Computed values

Calculations on a Ba–vacancy defect pair (Ba_Hf–V_O) in m-hafnium oxide (charge +1, spin 1/2, on the O site with 3 Hf at a mean 2.08 Å, about C1 symmetry, nucleus: Hf with 7 O at 2.06 to 2.25 Å, 3.39 Å from the atom with the most spin) with r2SCAN on HSE06 geometries (remark: this charge is never the stable one) yield a net spin on the atom (in its Voronoi cell) of -0.003 electrons.

Calculations on La on Hf's site next to N on O's site in HfZrO4 (Pc) (polar orthorhombic phase, Hf and Zr in alternate (001) planes, charge +1, spin 1/2, on the O site with 2 Hf and 2 Zr at a mean 2.19 Å, about C1 symmetry, nucleus: La with 7 O at 2.27 to 2.77 Å and 1 N at 2.64 Å, part of the defect, 2.64 Å from the atom with the most spin) with hybrid DFT (HSE06) (remark: this charge is never the stable one) yield a net spin on the atom (in its Voronoi cell) of 0.003 electrons, a net d spin on the atom (in its PAW sphere) of 0.001 electrons and a net f spin on the atom (in its PAW sphere) of 0.001 electrons.

With r2SCAN on HSE06 geometries, we obtain for an Al–Si defect pair (Al_Ge–Si_Ge) in α-quartz germanium dioxide (charge +1, spin 1, about C1 symmetry, nucleus: Si with 4 O at 1.60 to 1.70 Å, part of the defect, 4.53 Å from the atom with the most spin) a net spin on the atom (in its Voronoi cell) of -0.016 electrons.

Calculations on an Al–B defect pair (Al_Si–B_Si) in sinoite (disilicon dinitride oxide) (charge -1, spin 1/2, about C1 symmetry, nucleus: Si with 1 O at 1.61 Å and 3 N at 1.74 Å, 4.0 Å from the atom with the most spin) with r2SCAN on HSE06 geometries yield a net spin on the atom (in its Voronoi cell) of 0.002 electrons.

Calculations on a B–S defect pair (B_Si–S_C) in 4H-silicon carbide (P63mc, hexagonal) (4H polytype, charge 0, spin 1/2, on the hexagonal site of C and the hexagonal site of Si, about Cs symmetry, nucleus: Si with 4 C at 1.88 to 1.89 Å, 3.1 Å from the atom with the most spin, mean of 2 alike) with PBEsol on HSE06 geometries (remark: the cell is far too small for this state; sensitive to the k-mesh) yield a net spin on the atom (in its Voronoi cell) of 0.017 electrons.

With DD-PBE0 on HSE06 geometries, we obtain for Tc on Si's site in zinc-blende SiGe (F-43m) (an ordered alloy, charge 0, spin 1/2, about D2d symmetry, nucleus: Ge with 3 Si at 2.40 to 2.41 Å and 1 Tc at 2.42 Å, 2.42 Å from the atom with the most spin, mean of 4 alike) a net spin on the atom (in its Voronoi cell) of -0.011 electrons.

With r2SCAN on HSE06 geometries, we obtain for a Hg dopant on a Ga site in zincblende gallium phosphide (charge 0, spin 1/2, about Cs symmetry, nucleus: P with 3 Ga at 2.32 to 2.35 Å and 1 Hg at 2.48 Å, 4.05 Å from the atom with the most spin, mean of 2 alike) (remark: probably depends on the cell's size; sensitive to the k-mesh) a net spin on the atom (in its Voronoi cell) of 0.048 electrons.

With r2SCAN on HSE06 geometries, we obtain for a Cl–Ge defect pair (Cl_O–Ge_Zr) in monoclinic zirconia (charge 0, spin 1/2, on the O site with 3 Zr at a mean 2.09 Å, about C1 symmetry, nucleus: Ge with 4 O at 1.82 to 2.16 Å and 1 Cl at 2.43 Å, part of the defect and with the most spin) (remark: this charge is never the stable one) a net spin on the atom (in its Voronoi cell) of 0.429 electrons.

With r2SCAN on HSE06 geometries, we obtain for a P–Ti defect pair (P_Si–Ti_Si) in β-silicon nitride (P63/m, hexagonal) (charge 0, spin 1/2, about C1 symmetry, nucleus: Si with 4 N at 1.67 to 1.76 Å, 2.95 Å from the atom with the most spin) a net spin on the atom (in its Voronoi cell) of 0.006 electrons.

Calculations on Sb on Ge's site next to a vacancy of Ge in diamond-cubic Ge (Fd-3m) (at the measured lattice, charge -1, spin 1, about C3v symmetry, nucleus: Ge with 3 Ge at 2.48 to 2.50 Å, with the most spin, mean of 3 alike) with PBEsol on HSE06 geometries (remark: the ground state is unsure; probably depends on the cell's size) yield a net spin on the atom (in its Voronoi cell) of 0.154 electrons.

Calculations on a Sn–Te defect pair (Sn_Si–Te_Si) in diamond cubic silicon (charge +1, spin 1/2, about C3v symmetry, nucleus: Te with 3 Si at 2.62 to 2.63 Å and 1 Sn at 2.83 Å, part of the defect, 2.62 Å from the atom with the most spin) with hybrid DFT (HSE06) (remark: probably depends on the cell's size) yield a net spin on the atom (in its Voronoi cell) of 0.018 electrons, a net s spin on the atom (in its PAW sphere) of 0.040 electrons, a net p spin on the atom (in its PAW sphere) of -0.021 electrons and a net d spin on the atom (in its PAW sphere) of 0.002 electrons.

Calculations on a N–vacancy defect pair (N_O–V_O) in zircon-type ZrSiO4 (charge +2, spin 1/2, about Cs symmetry, nucleus: Si with 3 O at 1.63 Å and 1 N at 1.77 Å, 1.77 Å from the atom with the most spin) with r2SCAN on HSE06 geometries yield a net spin on the atom (in its Voronoi cell) of 0.009 electrons.

Calculations on an As–Sn defect pair (As_Si–Sn_Si) in α-quartz silica (charge 0, spin 1/2, about C1 symmetry, nucleus: Sn with 4 O at 1.90 to 1.93 Å, part of the defect, 3.25 Å from the atom with the most spin) with PBEsol on HSE06 geometries (remark: this charge is never the stable one) yield a net spin on the atom (in its Voronoi cell) of 0.003 electrons.

With hybrid DFT (HSE06), we obtain for a Hf–Li defect pair (Hf_Ga–Li_Ga) in beta-gallium oxide (charge +1, spin 1, on the Ga site with 4 O at a mean 1.84 Å and the Ga site with 6 O at a mean 2.00 Å, about C1 symmetry, nucleus: Ga with 4 O at 1.82 to 1.89 Å, 3.55 Å from the atom with the most spin) a net spin on the atom (in its Voronoi cell) of -0.006 electrons, a net s spin on the atom (in its PAW sphere) of -0.005 electrons, a net p spin on the atom (in its PAW sphere) of -0.010 electrons and a net d spin on the atom (in its PAW sphere) of 0.005 electrons.

With r2SCAN on HSE06 geometries, we obtain for a N–H defect pair (N_O–H_i) in cubic yttrium oxide (Ia-3, cubic) (charge -1, spin 1/2, about C1 symmetry, nucleus: Y with 6 O at 2.24 to 2.39 Å, 3.75 Å from the atom with the most spin) (remark: this charge is never the stable one) a net spin on the atom (in its Voronoi cell) of 0.143 electrons.

With DD-PBE0 on HSE06 geometries, we obtain for a Ga–S defect pair (Ga_Al–S_N) in wurtzite aluminum nitride (P63mc, hexagonal) (charge 0, spin 1/2, about Cs symmetry, nucleus: Al with 4 N at 1.89 to 1.92 Å, 2.64 Å from the atom with the most spin, mean of 2 alike) a net spin on the atom (in its Voronoi cell) of 0.078 electrons.

With r2SCAN on HSE06 geometries, we obtain for a vanadium dopant on a La site in A-lanthanum oxide (charge 0, spin 1, about C3v symmetry, nucleus: La with 7 O at 2.34 to 2.73 Å, 3.39 Å from the atom with the most spin, mean of 3 alike) a net spin on the atom (in its Voronoi cell) of 0.005 electrons.

Calculations on Mo at an interstitial site in wurtzite gallium nitride (P63mc, hexagonal) (charge +3, spin 3/2, about Cs symmetry, nucleus: Ga with 4 N at 1.91 to 2.02 Å, 2.81 Å from the atom with the most spin) with DD-PBE0 on HSE06 geometries yield a net spin on the atom (in its Voronoi cell) of 0.008 electrons.

With r2SCAN on HSE06 geometries, we obtain for an As–C defect pair (As_C–C_i) in cubic diamond (carbon) (charge +2, spin 1/2, about Cs symmetry, nucleus: C with 3 C at 1.31 to 1.40 Å, part of the defect, 1.31 Å from the atom with the most spin) a net spin on the atom (in its Voronoi cell) of -0.013 electrons.

With hybrid DFT (HSE06), we obtain for a Fe dopant on a Ti site in rutile (titanium dioxide) (charge -1, spin 5/2, about D2h symmetry, nucleus: Fe with 6 O at 2.00 to 2.02 Å, part of the defect and with the most spin) a net spin on the atom (in its Voronoi cell) of 4.290 electrons, a net s spin on the atom (in its PAW sphere) of 0.013 electrons, a net p spin on the atom (in its PAW sphere) of 0.017 electrons and a net d spin on the atom (in its PAW sphere) of 4.226 electrons.

Calculations on a N–Ti defect pair (N_O–Ti_Mg) in magnesium oxide (Fm-3m, cubic) (charge 0, spin 1/2, about C4v symmetry, nucleus: Ti with 1 N at 1.89 Å and 5 O at 2.13 to 2.20 Å, part of the defect and with the most spin) with r2SCAN on HSE06 geometries yield a net spin on the atom (in its Voronoi cell) of 0.898 electrons.

Calculations on a La–La defect pair (La_Al–La_Al) in α-alumina (charge +1, spin 1/2, about C1 symmetry, nucleus: La with 10 O at 2.11 to 3.05 Å, part of the defect, 2.64 Å from the atom with the most spin) with DD-PBE0 on HSE06 geometries yield a net spin on the atom (in its Voronoi cell) of -0.005 electrons.